Simulation summary

* Hf$_2$WSiO$_8$ (Imm2): PBE calculated band gap 0.00 eV